Calculated properties

compound, space group, functional, result
Al1 Fe3 Nb2, "P6_3/mmc, hexagonal", DFT (r2SCAN), n(Nb 4d) per atom summed over filled states 4.3; occupied Nb 4d band center relative to the Fermi level -2.25 eV; n(Fe 3d) per atom summed over filled states 6.7; occupied Fe 3d band center relative to the Fermi level -2.62 eV; n(Al 3p) per atom summed over filled states 2.5; occupied Al 3p band center relative to the Fermi level -3.20 eV
MgNi2Sb, Fm-3m, DFT (r2SCAN), n(Ni 3d) per atom summed over filled states 9.1; occupied Ni 3d band center relative to the Fermi level -1.91 eV; n(Sb 5s) per atom summed over filled states 1.6; occupied Sb 5s band center relative to the Fermi level -11.02 eV; n(Sb 5p) per atom summed over filled states 4.1; occupied Sb 5p band center relative to the Fermi level -4.93 eV
Cl6 Co1 Li4, "Cc, monoclinic", r2SCAN+U, n(Co 3d) per atom summed over filled states 7.2; occupied Co 3d band center relative to the valence band maximum -2.62 eV; n(Cl 3p) per atom summed over filled states 5.7; occupied Cl 3p band center relative to the valence band maximum -1.68 eV
Cu4 Ru1 Zr5, "P4/mmm, tetragonal", DFT (r2SCAN), n(Zr 4d) per atom summed over filled states 3.2; occupied Zr 4d band center relative to the Fermi level -2.17 eV; n(Ru 4d) per atom summed over filled states 7.4; occupied Ru 4d band center relative to the Fermi level -2.79 eV; n(Cu 3d) per atom summed over filled states 9.6; occupied Cu 3d band center relative to the Fermi level -3.37 eV
Fe1 Te6 Ti3, "R-3, rhombohedral", DFT (r2SCAN), n(Te 5p) per atom summed over filled states 4.5; occupied Te 5p band center relative to the Fermi level -3.31 eV
Cu5 Ge1 Pd6, "Immm, orthorhombic", DFT (r2SCAN), n(Pd 4d) per atom summed over filled states 9.4; occupied Pd 4d band center relative to the Fermi level -3.18 eV; n(Cu 3d) per atom summed over filled states 9.8; occupied Cu 3d band center relative to the Fermi level -2.27 eV; n(Ge 4s) per atom summed over filled states 1.4; occupied Ge 4s band center relative to the Fermi level -9.66 eV
Br6 Ga2 Np1 Tl1, "P2_1/c, monoclinic", r2SCAN+U, n(Np 6d) per atom summed over filled states 1.7; n(Np 5f) per atom summed over filled states 4.2; occupied Np 5f band center relative to the valence band maximum -0.41 eV; n(Br 4p) per atom summed over filled states 5.3; occupied Br 4p band center relative to the valence band maximum -2.49 eV
ZrMn3Pt12, P4/mmm, DFT (r2SCAN), n(Zr 4d) per atom summed over filled states 2.9; occupied Zr 4d band center relative to the Fermi level -3.78 eV; n(Mn 3d) per atom summed over filled states 5.5; occupied Mn 3d band center relative to the Fermi level -2.89 eV; n(Pt 5d) per atom summed over filled states 9.0; occupied Pt 5d band center relative to the Fermi level -3.48 eV
Ag5 La4 Y1, "P4/mmm, tetragonal", DFT (r2SCAN), n(La 5d) per atom summed over filled states 2.3; occupied La 5d band center relative to the Fermi level -1.71 eV; n(La 4f) per atom summed over filled states 0.1; occupied La 4f band center relative to the Fermi level -1.47 eV; n(Y 4d) per atom summed over filled states 2.0; occupied Y 4d band center relative to the Fermi level -1.88 eV
C17H21NO, P-1, r2SCAN+rVV10, n(N 2p) per atom summed over filled states 3.3; occupied N 2p band center relative to the valence band maximum -5.80 eV
Ga2 Ni1 Ti2, "P4/mbm, tetragonal", DFT (r2SCAN), n(Ga 4p) per atom summed over filled states 2.6; occupied Ga 4p band center relative to the Fermi level -2.97 eV
Ba(BrO3)2·H2O, C2/c, DFT (r2SCAN), n(Ba 5p) per atom summed over filled states 6.0; occupied Ba 5p band center relative to the valence band maximum -9.68 eV; n(H 1s) per atom summed over filled states 0.4; occupied H 1s band center relative to the valence band maximum -6.21 eV; n(Br 4p) per atom summed over filled states 2.4; occupied Br 4p band center relative to the valence band maximum -5.69 eV